Simulation summary

Within r²SCAN, Ga2(SeO4)3 (space group R-3) (at 300 K) is found to have a cubic forces at classical thermal displacements percent of harmonic of 15, a four phonon percent of heat carrying phonons scattering of 29 and a tunnelling percent of conductivity of 36. Within r²SCAN+rVV10, SrLaAsSe (space group R3m) (at 600 K) is found to have a cubic forces at classical thermal displacements percent of harmonic of 25, a four phonon percent of heat carrying phonons scattering of 21 and a tunnelling percent of conductivity of 2. Within r²SCAN+rVV10, BaSrMgAsP (space group Cmc21) (temp. 600 K) is found to have a cubic forces at classical thermal displacements percent of harmonic of 25, a four phonon percent of heat carrying phonons scattering of 8 and a tunnelling percent of conductivity of 9. Within r²SCAN, ZnMnInS4 (space group Imma) (temp. 600 K) is found to have a cubic forces at classical thermal displacements percent of harmonic of 28, a four phonon percent of heat carrying phonons scattering of 14 and a tunnelling percent of conductivity of 15. Within r²SCAN+U, MnF3 (space group C2/c) (temp. 600 K) is found to have a cubic forces at classical thermal displacements percent of harmonic of 28, a four phonon percent of heat carrying phonons scattering of 19 and a tunnelling percent of conductivity of 25. Within r²SCAN+U, AlCrGeO6 (space group P42nm) (temp. 600 K) is found to have a cubic forces at classical thermal displacements percent of harmonic of 19, a four phonon percent of heat carrying phonons scattering of 6 and a tunnelling percent of conductivity of 12. Within r²SCAN+rVV10, GeS (space group P3m1) (temp. 600 K) is found to have a cubic forces at classical thermal displacements percent of harmonic of 24, a four phonon percent of heat carrying phonons scattering of 17 and a tunnelling percent of conductivity of 2. Within r²SCAN+rVV10, Ba2SnBiAs (space group P21/m) (temp. 300 K) is found to have a cubic forces at classical thermal displacements percent of harmonic of 22, a four phonon percent of heat carrying phonons scattering of 20 and a tunnelling percent of conductivity of 18. Sr2V2O7 (space group P-1) (temp. 300 K) was studied in r²SCAN, where its cubic forces at classical thermal displacements percent of harmonic equals 15, its four phonon percent of heat carrying phonons scattering equals 16 and its tunnelling percent of conductivity equals 21. Within r²SCAN, Ag3Sn2Si3P6 (space group I-43m) (temp. 600 K) is found to have a cubic forces at classical thermal displacements percent of harmonic of 24, a four phonon percent of heat carrying phonons scattering of 19 and a tunnelling percent of conductivity of 37. Sm4Si2O7S3 (space group I41/amd) (temp. 300 K) was studied in r²SCAN, where its cubic forces at classical thermal displacements percent of harmonic equals 14, its four phonon percent of heat carrying phonons scattering equals 27 and its tunnelling percent of conductivity equals 36. Within r²SCAN+rVV10, MnPt3O8 (space group R-3m) (temp. 600 K) is found to have a cubic forces at classical thermal displacements percent of harmonic of 17, a four phonon percent of heat carrying phonons scattering of 7 and a tunnelling percent of conductivity of 1. RhAsP (space group P21/c) (temp. 300 K) was studied in r²SCAN, where its cubic forces at classical thermal displacements percent of harmonic equals 12, its four phonon percent of heat carrying phonons scattering equals 2 and its tunnelling percent of conductivity equals 0.00. Within r²SCAN+rVV10, ZnMnTeSe (space group R3m) (at 300 K) is found to have a cubic forces at classical thermal displacements percent of harmonic of 23, a four phonon percent of heat carrying phonons scattering of 20 and a tunnelling percent of conductivity of 1. Within r²SCAN, Ba2GaSbO6 (space group Fm-3m) (temp. 300 K) is found to have a cubic forces at classical thermal displacements percent of harmonic of 16, a four phonon percent of heat carrying phonons scattering of 7 and a tunnelling percent of conductivity of 5. Cr4SnSe8 (space group F-43m) (temp. 300 K) was studied in r²SCAN, where its cubic forces at classical thermal displacements percent of harmonic equals 18, its four phonon percent of heat carrying phonons scattering equals 3 and its tunnelling percent of conductivity equals 2. Within r²SCAN+U, marokite-type Mn3O4 (temp. 600 K) is found to have a cubic forces at classical thermal displacements percent of harmonic of 21, a four phonon percent of heat carrying phonons scattering of 19 and a tunnelling percent of conductivity of 33. ordered Ba0.25Sr0.75Te (space group Pm-3m) (temp. 300 K) was studied in r²SCAN+rVV10, where its cubic forces at classical thermal displacements percent of harmonic equals 19, its four phonon percent of heat carrying phonons scattering equals 14 and its tunnelling percent of conductivity equals 4. Within r²SCAN+rVV10, CdBeTe2 (space group Pmc21) (at 600 K) is found to have a cubic forces at classical thermal displacements percent of harmonic of 29, a four phonon percent of heat carrying phonons scattering of 23 and a tunnelling percent of conductivity of 2. defect chalcopyrite CdIn2Te4 (space group I-4) (at 300 K) was studied in r²SCAN+rVV10, where its cubic forces at classical thermal displacements percent of harmonic equals 20, its four phonon percent of heat carrying phonons scattering equals 13 and its tunnelling percent of conductivity equals 2. Within r²SCAN, Hg2ZnS3 (space group Cmc21) (temp. 300 K) is found to have a cubic forces at classical thermal displacements percent of harmonic of 25, a four phonon percent of heat carrying phonons scattering of 33 and a tunnelling percent of conductivity of 15. Within r²SCAN, CuAuGa2O4 (space group P-6m2) (at 300 K) is found to have a cubic forces at classical thermal displacements percent of harmonic of 16, a four phonon percent of heat carrying phonons scattering of 10 and a tunnelling percent of conductivity of 1. LaCrSbO6 (space group Cc) (temp. 300 K) was studied in r²SCAN+U, where its cubic forces at classical thermal displacements percent of harmonic equals 15, its four phonon percent of heat carrying phonons scattering equals 4 and its tunnelling percent of conductivity equals 8. Lu2CAt2 (space group P-3m1) (temp. 300 K) was studied in r²SCAN+rVV10, where its cubic forces at classical thermal displacements percent of harmonic equals 16, its four phonon percent of heat carrying phonons scattering equals 6 and its tunnelling percent of conductivity equals 2. Within r²SCAN, Ruddlesden–Popper LiLaTiO4 (temp. 300 K) is found to have a cubic forces at classical thermal displacements percent of harmonic of 14, a four phonon percent of heat carrying phonons scattering of 9 and a tunnelling percent of conductivity of 12. LaYS3 (space group P21/m) (temp. 600 K) was studied in r²SCAN, where its cubic forces at classical thermal displacements percent of harmonic equals 23, its four phonon percent of heat carrying phonons scattering equals 16 and its tunnelling percent of conductivity equals 37. TiAl3-type Pd3In (space group I4/mmm) (at 600 K) was studied in r²SCAN, where its cubic forces at classical thermal displacements percent of harmonic equals 29, its four phonon percent of heat carrying phonons scattering equals 19 and its tunnelling percent of conductivity equals 11. Within r²SCAN+rVV10, RbAgZrSeS2 (space group P21/m) (at 300 K) is found to have a cubic forces at classical thermal displacements percent of harmonic of 20, a four phonon percent of heat carrying phonons scattering of 11 and a tunnelling percent of conductivity of 11. LuWO4Cl (space group P-1) (temp. 600 K) was studied in r²SCAN, where its cubic forces at classical thermal displacements percent of harmonic equals 20, its four phonon percent of heat carrying phonons scattering equals 22 and its tunnelling percent of conductivity equals 25. AgRu(PO4)2 (space group C2/m) (temp. 300 K) was studied in r²SCAN, where its cubic forces at classical thermal displacements percent of harmonic equals 14, its four phonon percent of heat carrying phonons scattering equals 26 and its tunnelling percent of conductivity equals 11. Within r²SCAN, Sc3AlO6 (space group Cmc21) (temp. 300 K) is found to have a cubic forces at classical thermal displacements percent of harmonic of 14, a four phonon percent of heat carrying phonons scattering of 7 and a tunnelling percent of conductivity of 17. Ba4Mn3O10 (space group Cmce) (at 300 K) was studied in r²SCAN+U, where its cubic forces at classical thermal displacements percent of harmonic equals 15, its four phonon percent of heat carrying phonons scattering equals 8 and its tunnelling percent of conductivity equals 13.